Calculated properties

* NaAlSiO$_4$ in I$\bar{4}$, No. 82: PBEsol largest longitudinal piezoelectric stress coefficient 0.59 C/m², largest longitudinal piezoelectric strain coefficient 8.6 pC/N, largest longitudinal piezoelectric voltage coefficient 141.6 mV m/N, largest piezoelectric shear coefficient 27.6 pC/N, hydrostatic piezoelectric coefficient 0.0 pC/N, largest coupling of a longitudinal thickness vibration 6.4 %
* Cs$_2$CaSnS$_4$ in I$\bar{4}$2m, No. 121: r2SCAN largest longitudinal piezoelectric stress coefficient 0.34 C/m², hydrostatic piezoelectric coefficient 0.0 pC/N, largest coupling of a longitudinal thickness vibration 6.4 %, largest coupling of a shear thickness vibration 23.9 %, largest transverse coefficient e31,f of a clamped film 0.61 C/m², largest harvesting figure e31,f²/ε 5.3 GPa
* BiTiSbO$_6$ in P312, No. 149: r2SCAN largest longitudinal piezoelectric stress coefficient 0.37 C/m², largest longitudinal piezoelectric strain coefficient 4.5 pC/N, largest longitudinal piezoelectric voltage coefficient 12.6 mV m/N, largest piezoelectric shear coefficient 13.6 pC/N, hydrostatic piezoelectric coefficient 0.0 pC/N, largest coupling of a longitudinal thickness vibration 0.1 %
* CsLiMoO$_4$ (caesium lithium molybdate) in R3, No. 146: r²SCAN+rVV10 largest longitudinal piezoelectric stress coefficient 0.38 C/m², hydrostatic piezoelectric coefficient 7.9 pC/N, least principal strain coefficient in a field along the polar axis -7.2 pC/N
* Li2HgOF2 in Cmc21: r2SCAN largest longitudinal piezoelectric stress coefficient 0.22 C/m², largest longitudinal piezoelectric strain coefficient 6.9 pC/N, largest longitudinal piezoelectric voltage coefficient 117.9 mV m/N, largest piezoelectric shear coefficient 14.7 pC/N, hydrostatic piezoelectric coefficient 2.5 pC/N, largest coupling of a longitudinal thickness vibration 1.7 %
* BaSnP$_2$Se$_6$ in P2$_1$, No. 4: r²SCAN+rVV10 largest longitudinal piezoelectric stress coefficient 0.61 C/m², largest longitudinal piezoelectric strain coefficient 17.6 pC/N, largest longitudinal piezoelectric voltage coefficient 108.3 mV m/N, largest piezoelectric shear coefficient 27.4 pC/N, hydrostatic piezoelectric coefficient 21.3 pC/N, largest coupling of a longitudinal thickness vibration 6.4 %
* ordered Zr$_{0.5}$Ti$_{0.5}$O$_2$ in Pca2$_1$, No. 29: LDA largest longitudinal piezoelectric stress coefficient 0.58 C/m², largest longitudinal piezoelectric strain coefficient 3.1 pC/N, largest longitudinal piezoelectric voltage coefficient 13.2 mV m/N, largest piezoelectric shear coefficient 8.1 pC/N, hydrostatic piezoelectric coefficient 2.2 pC/N, largest coupling of a longitudinal thickness vibration 0.5 %
* Cs$_5$Pb$_3$F$_{11}$ in Ima2, No. 46: r2SCAN largest longitudinal piezoelectric stress coefficient 0.48 C/m², largest coupling of a longitudinal thickness vibration 5.3 %, largest transverse coefficient e31,f of a clamped film 0.56 C/m²
* CsPbClF$_2$ in P3m1, No. 156: PBEsol largest longitudinal piezoelectric stress coefficient 0.39 C/m², largest longitudinal piezoelectric strain coefficient 28.7 pC/N, largest longitudinal piezoelectric voltage coefficient 190.0 mV m/N, largest piezoelectric shear coefficient 56.6 pC/N, hydrostatic piezoelectric coefficient 0.1 pC/N, largest coupling of a longitudinal thickness vibration 2.8 %